Computed values

- C24H24N6O8S2Zn (space group No. 2): r²SCAN+rVV10 electron effective mass for density of states calculations 5.3 m0, Nc at room temperature 3.1e+20 cm^-3, E_CB2 − E_CB1 0.09 eV, hole eff. mass 2.6 m0, valence-band density-of-states effective mass 2.6 m0, hole effective density of states (Nv) at room temperature 1e+20 cm^-3
- glaserite-type thallium molybdate (space group No. 164): r2SCAN electron effective mass for density of states calculations 5.6 m0, Nc at room temperature 3.3e+20 cm^-3, E_CB2 − E_CB1 0.14 eV, hole eff. mass 2.1 m0, valence-band density-of-states effective mass 4.1 m0, hole effective density of states (Nv) at room temperature 2.1e+20 cm^-3